First-principles data

| Crystal | System | Method | Remark | Change in ionisation energy from the bare film (from the bulk band edge, mean of both faces) [eV] |
|---|---|---|---|---|
| unsupported (011) nanosheet comprising 4 cationic layers of orthorhombic Pca21-Hf<sub>0.5</sub>Zr<sub>0.5</sub>O<sub>2</sub> | polar axis c, Hf and Zr in alternate planes, with 3 H2O taken up on each face and 1 × (H⁺ taken off on the positive face and H⁺ added on the negative face) per 37 Å² cell | one-shot HSE06 on r2SCAN+rVV10 orbitals and geometries | not checked against measurements; the bare film is only metastable; some molecules are loosely bound and turn easily; sensitive to the arrangement of H | 0.23 |
| unsupported (011) nanosheet comprising 8 cationic layers of orthorhombic Pca21-ZrO<sub>2</sub> | polar axis c, with 2 H2O taken up on each face and 1 × (H⁺ taken off on the positive face and H⁺ added on the negative face) per 38 Å² cell | one-shot HSE06 on r2SCAN+rVV10 orbitals and geometries | not checked against measurements; the bare film is only metastable; sensitive to the arrangement of H | 0.55 |
| unsupported (011) nanosheet comprising 8 cationic layers of orthorhombic Pca21-HfO<sub>2</sub> | polar axis c, with 4 H2O taken up on each face per 37 Å² cell | one-shot HSE06 on r2SCAN+rVV10 orbitals and geometries | not checked against measurements; the bare film is only metastable; some molecules are loosely bound and turn easily; sensitive to the arrangement of H | -0.12 |